Calculated properties

r2SCAN run on Ta₂W₅Mo₅ [C2/m], (001) face (remark: on the TaWMo side of (001), with the saddle 0.37 eV below the gas) finished: kinetic barrier to dissociative adsorption of H₂O gas with the r2SCAN meta-GGA = 0.00 eV
r2SCAN run on Gd3GaN [Pm-3m], (210) surface finished: work function Φ = 3.06 eV
r2SCAN+rVV10 run on MgTiRh [P4/nmm] finished: V/N = 16.1 Å^3/atom
r2SCAN run on HgCd₃O₄ [Pm3̄m] finished: shear elastic modulus = 40 GPa, elastic modulus = 109 GPa
RPA, on RPBE's structures run on CaIr₂GaSi [P4/nmm], (001) face finished: RPA adsorption energy of CO = -1.53 eV
HSE06 run on Bi₇V₂₄SbO₇₂ [C2] finished: computed VBM–CBM gap = 3.60 eV
r2SCAN run on kesterite Ag₂ZnSnTe₄, neutral Zn monovacancy finished: vacancy-induced change in total magnetic moment = 0.00 Bohr magnetons
r2SCAN run on Nb₄N₅ [I4/m] finished: surface energy of the most stable facet and termination in the N-rich limit = 1.32 J/m2